First-principles data

We ran r²SCAN on MoCo3Ni4 (I4/mmm) and found that its volume is 11.2 Å³/atom.

We ran r²SCAN on Co3GaAl2In (C2/m) and found that its net magnetic moment is 0.16 μB/atom.

We ran r²SCAN on a substitutional Li impurity at the Mg site (site 2 of 3) in ordered Mg0.625Zn0.375O (P2/m) (1 in 10) and found that its computed widest gap near the Fermi level is 3.691 eV and its computed gap between filled and empty levels is 0.000 eV.

When the FePtNi2 (100) surface (I-4m2) (7.3 Å film) is calculated with HSE06, the work function is 4.56 eV.

We ran WC on NiAg2Cu4 (R3m) and found that its computed band gap is 0.00 eV.

When a (11-20) film of SrCu3 (about 10 Å thick) is calculated with HSE06 (remark: doubtful), the density of states within about 0.2 eV of the Fermi level is 0.420 states/eV per atom.

When a (100) film of YAuCuSi2 (about 10 Å thick) is calculated with HSE06, the computed band gap is 0.00 eV.

We ran PBEsol on Al5PAsSb3 (Imm2) and found that its volume is 25.9 Å³/atom.

When a substitutional Zr impurity at the Sc site in ScPtGa (Pnma) (1 in 8) is calculated with PBEsol, the density of states within about 0.4 eV of the Fermi level is 0.533 states/eV per atom.

When the CoCuSn2 (10-10) surface (P-3m1) (10.3 Å film) is calculated with PBEsol, the work function is 4.31 eV.

We ran MEAM (force field) on TiPd7 (I4/mmm) (remark: without LO-TO splitting) and found that its highest zone-center phonon frequency is 253 cm-1.

When a neutral Br interstitial in Na2CdSnBr6 (R3) (30-atom cell, from the pure elements) is calculated with r²SCAN, the formation energy is 0.44 eV.

We ran HSE06 on a substitutional Ag impurity at the Ru site in Ru3Pt (P6_3/mmc) (1 in 18) and found that its density of states within about 0.4 eV of the Fermi level is 0.787 states/eV per atom.

We ran PBEsol+DMFT on a neutral Pt vacancy in Fe3Pt (Pm-3n) (32-atom cell) and found that its largest lasting moment of a d shell in the paramagnet is 2.494 μB and its largest instantaneous moment of a d shell is 2.757 μB.

We ran r²SCAN on Mo substituting for Nb in ZrNbAlC (P63mc) (1 in 8) and found that its lattice constant a is 3.184 Å, its lattice constant c is 14.30 Å, its mean distance from the doped site to its 3 nearest neighbours is 2.159 Å and its change in volume per atom is -0.749 %.

We ran LDA on the MgRhNiIn (110) surface (F-43m) (6.6 Å film) (remark: doubtful: it includes the strain energy of another functional's geometry) and found that its surface energy is 1.55 J/m2.

When the TaCu2Zn3 (110) surface (P4/mmm) (8.0 Å film) is calculated with r²SCAN, the surface energy is 1.75 J/m2.

When HfTiNb2Ge2 (I4mm) is calculated with mBEEF (remark: doubtful: it includes the strain energy of another functional's geometry), the formation energy is -0.60 eV/atom.

When the Y6In2N (111) surface (Fm-3m) (5.5 Å film) is calculated with HSE06, the computed band gap is 0.00 eV.

When Hf on a lattice site in fcc Co (12.5% Hf) is calculated with r²SCAN, the lattice constant a is 3.634 Å, the mean distance from the doped site to its 12 nearest neighbours is 2.569 Å and the change in volume per atom is 10.56 %.

When a neutral Zr-on-V antisite in Zr2V3W (R-3m) (24-atom cell) is calculated with PBEsol, the density of states within about 0.4 eV of the Fermi level is 1.323 states/eV per atom.

When the Y6Bi3TeSe2 (010) surface (C2/m) (12.8 Å film) is calculated with HSE06 (remark: doubtful: it includes the strain energy of another functional's geometry), the surface energy is 0.95 J/m2.

We ran r2SCAN+SOC on a neutral Te vacancy (site 2 of 2) in Cd2SeTe (Cm) (32-atom cell, from the pure elements) (remark: doubtful: it includes the strain energy of another functional's geometry) and found that its formation energy is 2.59 eV.

When LaNi2GeN (Cmcm) is calculated with PBEsol, the lowest optical phonon at the zone centre (negative if imaginary) is 101.2 cm⁻¹.

When TaSn2S3Se3 (P3m1) is calculated with rev-vdW-DF2, the density of states within about 0.4 eV of the Fermi level is 0.258 states/eV per atom.

When Cu2Ni3Pd2 (Cm) is calculated with r²SCAN, the volume is 12.2 Å³/atom.

We ran r²SCAN on neutral antisite Al on the In sublattice (site 3 of 4) in ordered In0.625Al0.375As (P222) (32-atom cell) and found that its mean outward shift of the defect site's first shell of neighbours is -0.138 Å and its largest shift of a host atom is 0.139 Å.

We ran HSE06 on Al substituting for As in a sheet of SnAs (1 in 18) and found that its substitution energy is 1.49 eV.

We ran PBEsol on CdAlBiTe (Cm) and found that its shear modulus (Hill average) is 18.25 GPa, its Young's modulus (Hill average) is 47.80 GPa, its Poisson's ratio (Hill average) is 0.309, its longitudinal speed of sound in a polycrystal is 3.322 km/s, its transverse speed of sound in a polycrystal is 1.744 km/s and its elastic Debye temperature is 181.2 K.

When the Rb2MgCdF6 (110) surface (Fm-3m) (9.0 Å film) is calculated with HSE06, the mean distance to the nearest neighbour is 2.145 Å, the distance between the film's outermost nuclei is 8.571 Å and the shortest distance between two atoms is 1.866 Å.

We ran LDA on Ti2ZnSn (P4/mmm) and found that its density of states within about 0.4 eV of the Fermi level is 0.839 states/eV per atom.

We ran HSE06 on the Sc4GaAlN2 (11-20) surface (P-6m2) (6.4 Å film) (remark: doubtful) and found that its density of states within about 0.2 eV of the Fermi level is 0.406 states/eV per atom.